First-principles data

Compound & Space group & Case & Functional & Remark & Result \\
\hline
(101)-oriented Cu$_2$I$_4$Zn surface & I$\bar{4}$2m & 5.3 Å thin film & DFT (r2SCAN) & - & ionization potential 5.46 eV \\
antiperovskite Ca$_3$OSn & Pm$\bar{3}$m & substitutional chlorine impurity at the oxygen site, substituted fraction x = 1/7 & DFT (r2SCAN) & doubtful & substitution energy 3.96 eV \\